* exchange reaction SiH2I2(g) + SiF4(g) → SiHFI2(g) + SiHF3(g): ωB97M-V//ωB97X-D3(BJ) (remark: not checked against measurements) Δ‡H at 298 K (singlet PES, referenced to separated reactants) 171.2 kJ mol⁻¹
* reaction of SiCl(CH3)2(OCH3) with CH3OH to form SiCl(CH3)(OCH3)2 and CH4 in the gas phase: r2SCAN-D4//ωB97X-D3(BJ) (remark: the same calculation in ωB97M-V missed its lab check on activation energies) Δ‡H at 298 K (singlet PES, referenced to separated reactants) 141.0 kJ mol⁻¹
* the gas-phase protolysis SiH(CH3)3 + HBr → SiBr(CH3)3 + H2: PW6B95-D3(BJ)//ωB97X-D3(BJ) (remark: the same calculation in ωB97M-V missed its lab check on activation energies) Δ‡H at 298 K (singlet PES, referenced to separated reactants) 109.4 kJ mol⁻¹
* the gas-phase ligand exchange ReF6 + SiH(CH3)3 → ReHF5 + SiF(CH3)3: PW6B95-D3(BJ)//ωB97X-D3(BJ) (remark: not checked against measurements; part of the path wasn't followed, so the barrier may be higher; strong spin-orbit coupling is left out) activation enthalpy at 298 K relative to the separated reactants on the doublet surface 27.6 kJ mol⁻¹
* reaction of HfCl3F with HCl to form HfCl4 and HF in the gas phase: PBE0-D3(BJ)//ωB97X-D3(BJ) (remark: the same calculation in ωB97M-V missed its lab check on activation energies; the saddle lies below the separated products) Δ‡H at 298 K (singlet PES, referenced to separated reactants) 13.9 kJ mol⁻¹
* gas-phase protolysis MoH2(EtCp)2 + HCl → MoH2(EtCp)Cl + EtCpH, EtCpH: 1-ethylcyclopentadiene: PBE0-D3(BJ)//ωB97X-D3(BJ) (remark: the same calculation in ωB97M-V missed its lab check on activation energies; the saddle lies below the separated products) Δ‡H at 298 K (singlet PES, referenced to separated reactants) 92.8 kJ mol⁻¹
* reaction of BCl3 with (CH3)3CNH2 to form BCl2NHC(CH3)3 and HCl in the gas phase: PW6B95-D3(BJ)//ωB97X-D3(BJ) (remark: the same calculation in ωB97M-V missed its lab check on activation energies) Δ‡H at 298 K (singlet PES, referenced to separated reactants) 6.0 kJ mol⁻¹
* gas-phase ligand exchange Mo(CH2CHCH2)Cp(CO)2 + SiH3N(CH3)2 → Mo(N(CH3)2)Cp(CO)2 + SiH3CH2CHCH2: ωB97M-V//ωB97X-D3(BJ) (remark: not checked against measurements; a lower saddle may exist) Δ‡H at 298 K (singlet PES, referenced to separated reactants) 183.8 kJ mol⁻¹
* gas-phase abstraction reaction of Ta(CH3)3Cl2 with CF3 to give Ta(CH2)(CH3)2Cl2 and CHF3: PW6B95-D3(BJ)//ωB97X-D3(BJ) (remark: the same calculation in ωB97M-V missed its lab check on activation energies) activation enthalpy at 298 K relative to the separated reactants on the doublet surface 23.6 kJ mol⁻¹
* reaction of Zr(CH3O)2Cl2 with CH3OH to form Zr(CH3O)3Cl and HCl in the gas phase: CCSD(T)//ωB97X-D3(BJ) (remark: the same calculation in ωB97M-V missed its lab check on activation energies; the saddle lies below the separated products; its basis overbinds saddles with such heavy atoms, so the barrier is probably too low) Δ‡H at 298 K (singlet PES, referenced to separated reactants) 7.0 kJ mol⁻¹
* reaction of Ta(OH)Cl4 with H2O to form Ta(OH)2Cl3 and HCl in the gas phase: ωB97M-V//ωB97X-D3(BJ) (remark: this method missed its lab check on activation energies) Δ‡H at 298 K (singlet PES, referenced to separated reactants) -1.4 kJ mol⁻¹
* gas-phase Ru(cod)(CO)2 + CH3OH oxidative addition yielding RuH(CH3O)(cod)(CO)2, cod: 1,5-cyclooctadiene: PW6B95-D3(BJ)//ωB97X-D3(BJ) (remark: the same calculation in ωB97M-V missed its lab check on activation energies) Δ‡H at 298 K (singlet PES, referenced to separated reactants) 76.7 kJ mol⁻¹
* reaction of MoCl3F2 with HF to form MoCl2F3 and HCl in the gas phase: ωB97M-V//ωB97X-D3(BJ) (remark: this method missed its lab check on activation energies; the saddle lies below the separated products) activation enthalpy at 298 K relative to the separated reactants on the doublet surface -11.1 kJ mol⁻¹
* gas-phase abstraction Ru(acac)2(CO)2 + CH3 → Ru(CH3C(O)CHC(CH2)O)(acac)(CO)2 + CH4, acac: acetylacetonate: PW6B95-D3(BJ)//ωB97X-D3(BJ) (remark: the same calculation in ωB97M-V missed its lab check on activation energies) activation enthalpy at 298 K relative to the separated reactants on the doublet surface 26.4 kJ mol⁻¹
* the gas-phase oxidative addition CuCp + HCl → CuHCpCl: CCSD(T)//ωB97X-D3(BJ) (remark: the same calculation in ωB97M-V missed its lab check on activation energies; a large T1 diagnostic; its basis overbinds saddles with such heavy atoms, so the barrier is probably too low) enthalpic barrier at 298 K from infinitely separated reactants along the triplet reaction path 167.6 kJ mol⁻¹
* reaction of Ir(OH)2F4 with H2O to form Ir(OH)3F3 and HF in the gas phase: r2SCAN-D4//ωB97X-D3(BJ) (remark: the same calculation in ωB97M-V missed its lab check on activation energies; strong spin-orbit coupling is left out) activation enthalpy ΔH‡ at 298 K (quartet pathway, relative to isolated reactants) 163.1 kJ mol⁻¹
* the gas-phase protolysis NbF2I3 + HI → NbFI4 + HF: r2SCAN-D4//ωB97X-D3(BJ) (remark: the same calculation in ωB97M-V missed its lab check on activation energies; the saddle lies below the separated products) Δ‡H at 298 K (singlet PES, referenced to separated reactants) 48.2 kJ mol⁻¹
* the gas-phase protolysis Co(CH2CHCH2)(CO)3 + HN(CH3)2 → Co(N(CH3)2)(CO)3 + CH3CHCH2: ωB97M-V//ωB97X-D3(BJ) (remark: this method missed its lab check on activation energies) enthalpic barrier at 298 K from infinitely separated reactants along the triplet reaction path 125.6 kJ mol⁻¹
* exchange reaction SnH3(CH3)(g) + SiH4(g) → SnH4(g) + SiH3CH3(g): CCSD(T)//ωB97X-D3(BJ) (remark: not checked against measurements; its basis overbinds saddles with such heavy atoms, so the barrier is probably too low) Δ‡H at 298 K (singlet PES, referenced to separated reactants) 273.9 kJ mol⁻¹
* gas-phase protolysis Cu(dmap)2 + (CH3)2NNH2 → Cu(CH3N(CH3)NH)(dmap) + Hdmap, Hdmap: 1-dimethylamino-2-propanol, dmap: 1-dimethylamino-2-propoxide: PBE0-D3(BJ)//ωB97X-D3(BJ) (remark: the same calculation in ωB97M-V missed its lab check on activation energies; the saddle lies below the separated products) activation enthalpy at 298 K relative to the separated reactants on the doublet surface 10.5 kJ mol⁻¹
* gas-phase reaction Ru(acac)2(CO) + C6H5OH → RuH(OC6H5)(acac)2(CO), second reactant: a molecular model of a phenolic hydroxyl; surface modeled: an oxidised carbon mask, or a resist; acac: acetylacetonate: ωB97M-V//ωB97X-D3(BJ) (remark: not checked against measurements; the saddle lies below the product) Δ‡H at 298 K (singlet PES, referenced to separated reactants) 116.8 kJ mol⁻¹
* reaction of Ga(C2H5)2F with HF to form Ga(C2H5)F2 and C2H6 in the gas phase: CCSD(T)//ωB97X-D3(BJ) (remark: the same calculation in ωB97M-V missed its lab check on activation energies; its basis overbinds saddles with such heavy atoms, so the barrier is probably too low) Δ‡H at 298 K (singlet PES, referenced to separated reactants) 31.4 kJ mol⁻¹
* reaction of Ti(CH3)Cl3 with CH3OH to form Ti(CH3O)(CH3)Cl2 and HCl in the gas phase: CCSD(T)//ωB97X-D3(BJ) (remark: the same calculation in ωB97M-V missed its lab check on activation energies; its basis overbinds saddles with such heavy atoms, so the barrier is probably too low) Δ‡H at 298 K (singlet PES, referenced to separated reactants) 16.9 kJ mol⁻¹
* exchange reaction TiBr4(g) + GeH4(g) → TiHBr3(g) + GeH3Br(g): ωB97M-V//ωB97X-D3(BJ) (remark: not checked against measurements) Δ‡H at 298 K (singlet PES, referenced to separated reactants) 136.0 kJ mol⁻¹